amorphous gallium zinc oxide with an atomic Ga:Zn ratio of 1:2, O atom (neighbours Ga at 1.88 Å (which has 4 O), Ga at 1.88 Å (4 O), Zn at 2.04 Å (3 O); 3.13 Å from the defect) at an O vacancy with one H 2.4 Å away (charge -1; as H on metal; the missing O was bonded to 1 Ga and 3 Zn; the metals nearest to the vacant site are Zn at 1.6 Å, Ga at 1.8 Å, Zn at 2.0 Å, Zn at 2.5 Å and Zn at 3.5 Å) by r2SCAN (remark: not checked against measurements; a learned potential made the glass; metals trap two of the electrons, and in HSE06 such forms are almost never as stable as charge +1; without the cell's charged background, about 0.2 eV higher per unit of positive charge; with the core hole its sign may differ) → initial-state O 1s binding energy relative to the average for oxygen in the defect-free film -0.09 eV, initial-state contribution to the O 1s binding energy shift, referenced to the same atom with no defect present -0.27 eV
amorphous In-Ga oxide (In:Ga = 1:2), O atom (bonded to 2 In and 2 Ga; to 2 In and 1 Ga without the defect; 2.61 Å from the defect) at interstitial H (charge -1; as H on metal; nearest metals In at 1.8 Å, Ga at 1.9 Å, Ga at 2.6 Å, In at 2.7 Å and Ga at 3.2 Å) by r2SCAN (remark: not checked against measurements; a learned potential made the glass; usually not the lowest form at this charge; without the cell's charged background, about 0.2 eV higher per unit of positive charge; with the core hole its sign may differ) → initial-state O 1s binding energy relative to the average for oxygen in the defect-free film 0.06 eV, initial-state contribution to the O 1s binding energy shift, referenced to the same atom with no defect present -0.20 eV
amorphous indium zinc oxide with an atomic In:Zn ratio of 1:2, O atom (bonded to 1 In and 3 Zn; 3.80 Å from the defect) at interstitial H (charge +1; as a hydroxyl; nearest metals Zn at 2.4 Å, Zn at 2.5 Å, Zn at 2.6 Å, In at 2.7 Å and Zn at 3.0 Å) by r2SCAN (remark: not checked against measurements; a learned potential made the glass; without the cell's charged background, about 0.2 eV higher per unit of positive charge; with the core hole its sign may differ) → initial-state O 1s binding energy relative to the average for oxygen in the defect-free film 0.44 eV, initial-state contribution to the O 1s binding energy shift, referenced to the same atom with no defect present 0.02 eV
amorphous gallium zinc oxide with an atomic Ga:Zn ratio of 2:1, O atom (bonded to 2 Ga and 1 Zn; 2.47 Å from the defect) at an O vacancy with two H 3.4 and 5.8 Å away (charge +2; as one H on metal and a hydroxyl; the missing O was bonded to 2 Ga and 1 Zn; the metals nearest to the vacant site are Ga at 1.7 Å, Ga at 2.0 Å, Zn at 2.2 Å, Ga at 3.3 Å and Zn at 3.4 Å) by r2SCAN (remark: not checked against measurements; a learned potential made the glass; includes a lasting rearrangement of the glass; without the cell's charged background, about 0.2 eV higher per unit of positive charge; with the core hole its sign may differ) → initial-state O 1s binding energy relative to the average for oxygen in the defect-free film 0.04 eV, initial-state contribution to the O 1s binding energy shift, referenced to the same atom with no defect present 0.23 eV
non-crystalline In–Ga–Zn oxide with [In]:[Ga]:[Zn] = 1:3:6, O atom (bonded to 2 In and 1 Ga; 2.40 Å from the defect) at interstitial H (charge +1; as a hydroxyl; nearest metals Ga at 2.4 Å, Ga at 2.5 Å, Zn at 2.8 Å, In at 3.4 Å and Zn at 3.5 Å) by r2SCAN (remark: not checked against measurements; a learned potential made the glass; without the cell's charged background, about 0.2 eV higher per unit of positive charge; with the core hole its sign may differ) → initial-state O 1s binding energy relative to the average for oxygen in the defect-free film -0.27 eV, initial-state contribution to the O 1s binding energy shift, referenced to the same atom with no defect present 0.26 eV
amorphous gallium zinc oxide with an atomic Ga:Zn ratio of 5:1, O atom (bonded to 3 Ga; 3.83 Å from the defect) at an O vacancy with two H 2.7 and 4.2 Å away (charge +2; as one H on metal and a hydroxyl; the missing O was bonded to 3 Ga; the metals nearest to the vacant site are Ga at 2.0 Å, Ga at 2.1 Å, Ga at 2.4 Å, Ga at 2.8 Å and Ga at 3.4 Å) by r2SCAN (remark: not checked against measurements; a learned potential made the glass; without the cell's charged background, about 0.2 eV higher per unit of positive charge; with the core hole its sign may differ) → initial-state O 1s binding energy relative to the average for oxygen in the defect-free film 0.54 eV, initial-state contribution to the O 1s binding energy shift, referenced to the same atom with no defect present 0.06 eV
amorphous gallium zinc oxide with an atomic Ga:Zn ratio of 1:5, O atom (bonded to 1 Ga and 3 Zn; 2.87 Å from the defect) at interstitial H (charge -1; as H on metal; nearest metals Zn at 1.7 Å, Zn at 1.8 Å, Zn at 2.8 Å, Zn at 3.3 Å and Zn at 3.4 Å) by r2SCAN (remark: not checked against measurements; a learned potential made the glass; usually not the lowest form at this charge; without the cell's charged background, about 0.2 eV higher per unit of positive charge; with the core hole its sign may differ) → initial-state O 1s binding energy relative to the average for oxygen in the defect-free film -0.43 eV, initial-state contribution to the O 1s binding energy shift, referenced to the same atom with no defect present -0.45 eV
amorphous InGaZnO4 quenched at 270 K/ps, O atom (bonded to 1 In and 2 Ga; 3.38 Å from the defect) at an O vacancy with one H 2.1 Å away (charge -1; as H on metal; the missing O was bonded to 1 Ga and 3 Zn; the metals nearest to the vacant site are Ga at 1.7 Å, Zn at 1.8 Å, Zn at 2.0 Å, Zn at 2.6 Å and Zn at 2.7 Å) by r2SCAN (remark: not checked against measurements; a learned potential made the glass; it may ionize in a larger cell; metals trap two of the electrons, and in HSE06 such forms are almost never as stable as charge +1; includes a lasting rearrangement of the glass; without the cell's charged background, about 0.2 eV higher per unit of positive charge; with the core hole its sign may differ) → initial-state O 1s binding energy relative to the average for oxygen in the defect-free film -0.15 eV, initial-state contribution to the O 1s binding energy shift, referenced to the same atom with no defect present -0.13 eV
amorphous In-Ga oxide (In:Ga = 2:1), O atom (bonded to 3 In and 1 Ga; to 3 In without the defect; 3.60 Å from the defect) at an O vacancy holding one H (charge -1; as H on metal; the missing O was bonded to 2 In and 1 Ga; nearest metals Ga at 1.6 Å, In at 1.9 Å, In at 2.4 Å, In at 3.1 Å and Ga at 3.1 Å) by r2SCAN (remark: not checked against measurements; a learned potential made the glass; metals trap two of the electrons, and in HSE06 such forms are almost never as stable as charge +1; without the cell's charged background, about 0.2 eV higher per unit of positive charge; with the core hole its sign may differ) → initial-state O 1s binding energy relative to the average for oxygen in the defect-free film -0.06 eV, initial-state contribution to the O 1s binding energy shift, referenced to the same atom with no defect present 0.35 eV
non-crystalline In–Ga–Zn oxide with [In]:[Ga]:[Zn] = 1:4:1, O atom (bonded to 2 Ga and 1 Zn; 2.48 Å from the defect) at an O vacancy (charge +2; the missing O was bonded to 2 Ga and 1 Zn; nearest metals Ga at 1.6 Å, Ga at 2.4 Å, Zn at 2.7 Å, Ga at 3.0 Å and Ga at 3.5 Å) by r2SCAN (remark: not checked against measurements; a learned potential made the glass; includes a lasting rearrangement of the glass; without the cell's charged background, about 0.2 eV higher per unit of positive charge; with the core hole its sign may differ) → initial-state O 1s binding energy relative to the average for oxygen in the defect-free film 0.14 eV, initial-state contribution to the O 1s binding energy shift, referenced to the same atom with no defect present 0.55 eV
amorphous In-Ga oxide (In:Ga = 3:1), O atom (bonded to 5 In; to 4 In without the defect; 3.02 Å from the defect) at an O vacancy holding one H (charge -1; as H on metal; the missing O was bonded to 3 In and 1 Ga; nearest metals Ga at 1.7 Å, In at 1.9 Å, In at 2.4 Å, In at 2.5 Å and In at 3.6 Å) by r2SCAN (remark: not checked against measurements; a learned potential made the glass; it may ionize in a larger cell; metals trap two of the electrons, and in HSE06 such forms are almost never as stable as charge +1; without the cell's charged background, about 0.2 eV higher per unit of positive charge; with the core hole its sign may differ) → initial-state O 1s binding energy relative to the average for oxygen in the defect-free film -0.10 eV, initial-state contribution to the O 1s binding energy shift, referenced to the same atom with no defect present -0.14 eV
amorphous indium zinc oxide with an atomic In:Zn ratio of 2:1, O atom (bonded to 4 In; 3.09 Å from the defect) at an O vacancy (charge +2; the missing O was bonded to 3 In and 1 Zn; nearest metals In at 2.3 Å, In at 2.3 Å, In at 2.6 Å, Zn at 2.7 Å and In at 3.3 Å) by r2SCAN (remark: not checked against measurements; a learned potential made the glass; includes a lasting rearrangement of the glass; without the cell's charged background, about 0.2 eV higher per unit of positive charge; with the core hole its sign may differ) → initial-state O 1s binding energy relative to the average for oxygen in the defect-free film 0.44 eV, initial-state contribution to the O 1s binding energy shift, referenced to the same atom with no defect present 0.17 eV
amorphous Ga-Zn oxide (Ga:Zn = 1:1), O atom (bonded to 1 Ga and 2 Zn; to 1 Ga and 3 Zn without the defect; 2.77 Å from the defect) at an O vacancy holding one H (charge +1; as H on metal; the missing O was bonded to 1 Ga and 3 Zn; nearest metals Zn at 1.7 Å, Zn at 2.0 Å, Ga at 2.1 Å, Zn at 2.9 Å and Ga at 3.4 Å) by r2SCAN (remark: not checked against measurements; a learned potential made the glass; without the cell's charged background, about 0.2 eV higher per unit of positive charge; with the core hole its sign may differ) → initial-state O 1s binding energy relative to the average for oxygen in the defect-free film 0.35 eV, initial-state contribution to the O 1s binding energy shift, referenced to the same atom with no defect present 0.12 eV
non-crystalline In–Ga–Zn oxide with [In]:[Ga]:[Zn] = 2:3:1, O atom (bonded to 2 In and 1 Zn; 3.09 Å from the defect) at an O vacancy (charge 0; the missing O was bonded to 1 In and 2 Ga; nearest metals Ga at 1.7 Å, Ga at 1.8 Å, In at 2.6 Å, In at 3.2 Å and Zn at 3.5 Å) by r2SCAN (remark: not checked against measurements; a learned potential made the glass; with the core hole its sign may differ) → initial-state O 1s binding energy relative to the average for oxygen in the defect-free film -0.34 eV, initial-state contribution to the O 1s binding energy shift, referenced to the same atom with no defect present -0.24 eV
amorphous indium gallium oxide with an atomic In:Ga ratio of 1:5, O atom (bonded to 1 In and 2 Ga; 4.00 Å from the defect) at an O vacancy (charge +2; the missing O was bonded to 4 Ga; nearest metals Ga at 2.2 Å, Ga at 2.3 Å, Ga at 3.1 Å, Ga at 3.1 Å and Ga at 3.1 Å) by r2SCAN (remark: not checked against measurements; a learned potential made the glass; includes a lasting rearrangement of the glass; without the cell's charged background, about 0.2 eV higher per unit of positive charge; with the core hole its sign may differ) → initial-state O 1s binding energy relative to the average for oxygen in the defect-free film -0.26 eV, initial-state contribution to the O 1s binding energy shift, referenced to the same atom with no defect present 0.31 eV
non-crystalline In–Ga–Zn oxide with [In]:[Ga]:[Zn] = 3:2:1, O atom (bonded to 2 In, 1 Ga and 1 Zn; 2.77 Å from the defect) at an O vacancy (charge 0; the missing O was bonded to 2 In, 1 Ga and 1 Zn; nearest metals Ga at 1.5 Å, In at 2.1 Å, In at 2.6 Å, Zn at 2.9 Å and Zn at 3.0 Å) by r2SCAN (remark: not checked against measurements; a learned potential made the glass; with the core hole its sign may differ) → initial-state O 1s binding energy relative to the average for oxygen in the defect-free film 0.12 eV, initial-state contribution to the O 1s binding energy shift, referenced to the same atom with no defect present 0.09 eV
non-crystalline In–Ga–Zn oxide with [In]:[Ga]:[Zn] = 2:1:3, O atom (bonded to 1 In, 1 Ga and 2 Zn; 3.12 Å from the defect) at interstitial H (charge +1; as a hydroxyl; nearest metals Ga at 2.2 Å, Zn at 2.4 Å, Zn at 2.6 Å, Ga at 2.9 Å and In at 2.9 Å) by r2SCAN (remark: not checked against measurements; a learned potential made the glass; without the cell's charged background, about 0.2 eV higher per unit of positive charge; with the core hole its sign may differ) → initial-state O 1s binding energy relative to the average for oxygen in the defect-free film 0.27 eV, initial-state contribution to the O 1s binding energy shift, referenced to the same atom with no defect present -0.06 eV
non-crystalline In–Ga–Zn oxide with [In]:[Ga]:[Zn] = 4:1:1, O atom (bonded to 2 In, 1 Ga and 1 Zn; 3.11 Å from the defect) at an O vacancy (charge +2; the missing O was bonded to 2 In and 1 Ga; nearest metals In at 2.0 Å, Ga at 2.1 Å, In at 2.7 Å, Zn at 3.1 Å and Ga at 3.1 Å) by r2SCAN (remark: not checked against measurements; a learned potential made the glass; without the cell's charged background, about 0.2 eV higher per unit of positive charge; with the core hole its sign may differ) → initial-state O 1s binding energy relative to the average for oxygen in the defect-free film 0.59 eV, initial-state contribution to the O 1s binding energy shift, referenced to the same atom with no defect present 0.09 eV
amorphous indium gallium oxide with an atomic In:Ga ratio of 1:1, O atom (bonded to 3 Ga; 1.77 Å from the defect) at interstitial H (charge -1; as a hydroxyl; nearest metals Ga at 2.3 Å, Ga at 2.5 Å, In at 2.6 Å, Ga at 2.6 Å and In at 2.9 Å) by r2SCAN (remark: not checked against measurements; a learned potential made the glass; metals trap two of the electrons, and in HSE06 such forms are almost never as stable as charge +1; includes a lasting rearrangement of the glass; without the cell's charged background, about 0.2 eV higher per unit of positive charge; with the core hole its sign may differ) → initial-state O 1s binding energy relative to the average for oxygen in the defect-free film 0.16 eV, initial-state contribution to the O 1s binding energy shift, referenced to the same atom with no defect present 0.14 eV
non-crystalline In–Ga–Zn oxide with [In]:[Ga]:[Zn] = 10:1:1, O atom (bonded to 3 In and 1 Zn; 2.46 Å from the defect) at an O vacancy (charge +2; the missing O was bonded to 3 In and 1 Zn; nearest metals In at 2.0 Å, Zn at 2.2 Å, In at 2.2 Å, In at 2.9 Å and Zn at 3.1 Å) by r2SCAN (remark: not checked against measurements; a learned potential made the glass; includes a lasting rearrangement of the glass; without the cell's charged background, about 0.2 eV higher per unit of positive charge; with the core hole its sign may differ) → initial-state O 1s binding energy relative to the average for oxygen in the defect-free film 0.38 eV, initial-state contribution to the O 1s binding energy shift, referenced to the same atom with no defect present 0.43 eV
amorphous In-Zn oxide (In:Zn = 5:1), O atom (bonded to 3 In; 3.09 Å from the defect) at interstitial H (charge -1; as H on metal; nearest metals Zn at 1.7 Å, In at 2.2 Å, In at 2.4 Å, Zn at 3.1 Å and In at 3.1 Å) by r2SCAN (remark: not checked against measurements; a learned potential made the glass; usually not the lowest form at this charge; includes a lasting rearrangement of the glass; without the cell's charged background, about 0.2 eV higher per unit of positive charge; with the core hole its sign may differ) → initial-state O 1s binding energy relative to the average for oxygen in the defect-free film 0.06 eV, initial-state contribution to the O 1s binding energy shift, referenced to the same atom with no defect present 0.08 eV
non-crystalline In–Ga–Zn oxide with [In]:[Ga]:[Zn] = 1:2:1, O atom (bonded to 1 In, 1 Ga and 1 Zn; 4.00 Å from the defect) at interstitial H (charge +1; as a hydroxyl; nearest metals Zn at 2.2 Å, Zn at 2.6 Å, Ga at 2.7 Å, Ga at 2.8 Å and In at 2.9 Å) by r2SCAN (remark: not checked against measurements; a learned potential made the glass; without the cell's charged background, about 0.2 eV higher per unit of positive charge; with the core hole its sign may differ) → initial-state O 1s binding energy relative to the average for oxygen in the defect-free film -0.34 eV, initial-state contribution to the O 1s binding energy shift, referenced to the same atom with no defect present -0.07 eV
amorphous In2O3 (a-In2O3), O atom (bonded to 4 In; 2.75 Å from the defect) at an O vacancy holding one H (charge +1; as H on metal; the missing O was bonded to 3 In; nearest metals In at 2.1 Å, In at 2.2 Å, In at 2.3 Å, In at 3.1 Å and In at 3.2 Å) by r2SCAN (remark: not checked against measurements; a learned potential made the glass; without the cell's charged background, about 0.2 eV higher per unit of positive charge; with the core hole its sign may differ) → initial-state O 1s binding energy relative to the average for oxygen in the defect-free film 0.42 eV, initial-state contribution to the O 1s binding energy shift, referenced to the same atom with no defect present 0.05 eV
non-crystalline In–Ga–Zn oxide with [In]:[Ga]:[Zn] = 1:3:2, O atom (bonded to 1 In and 2 Ga; 3.16 Å from the defect) at interstitial H (charge -1; as H on metal; nearest metals In at 1.9 Å, Ga at 1.9 Å, Zn at 2.0 Å, Ga at 3.1 Å and Ga at 3.3 Å) by r2SCAN (remark: not checked against measurements; a learned potential made the glass; usually not the lowest form at this charge; without the cell's charged background, about 0.2 eV higher per unit of positive charge; with the core hole its sign may differ) → initial-state O 1s binding energy relative to the average for oxygen in the defect-free film 0.62 eV, initial-state contribution to the O 1s binding energy shift, referenced to the same atom with no defect present -0.08 eV
non-crystalline In–Ga–Zn oxide with [In]:[Ga]:[Zn] = 2:1:1, O atom (bonded to 1 Ga and 2 Zn; to 2 Ga and 2 Zn without the defect; 2.58 Å from the defect) at an O vacancy (charge +2; the missing O was bonded to 1 In, 2 Ga and 1 Zn; nearest metals In at 1.9 Å, Ga at 2.2 Å, Zn at 2.2 Å, Ga at 2.3 Å and Zn at 2.9 Å) by r2SCAN (remark: not checked against measurements; a learned potential made the glass; without the cell's charged background, about 0.2 eV higher per unit of positive charge; with the core hole its sign may differ) → initial-state O 1s binding energy relative to the average for oxygen in the defect-free film 0.48 eV, initial-state contribution to the O 1s binding energy shift, referenced to the same atom with no defect present 0.17 eV
amorphous Ga2O3 (a-Ga2O3), O atom (bonded to 3 Ga; 3.49 Å from the defect) at interstitial H (charge +1; as a hydroxyl; nearest metals Ga at 2.4 Å, Ga at 2.5 Å, Ga at 2.8 Å, Ga at 3.0 Å and Ga at 3.1 Å) by r2SCAN (remark: not checked against measurements; a learned potential made the glass; includes a lasting rearrangement of the glass; without the cell's charged background, about 0.2 eV higher per unit of positive charge; with the core hole its sign may differ) → initial-state O 1s binding energy relative to the average for oxygen in the defect-free film 0.01 eV, initial-state contribution to the O 1s binding energy shift, referenced to the same atom with no defect present -0.03 eV